Computed values

Compound	Symmetry	Functional	Result
ordered In0.125Ga0.875N	F-43m	DFT (r2SCAN)	ΔEf -0.54 eV per atom
ordered MgTe0.5Se0.5	R3m	r²SCAN+rVV10	ΔEf -1.21 eV per atom
GaAl2P3	Cc	r²SCAN+rVV10	effective static dielectric constant seen by a point charge 10.1
HgIn2O4	Fd-3m	r²SCAN+rVV10	cell volume per atom 14.1 Å³/atom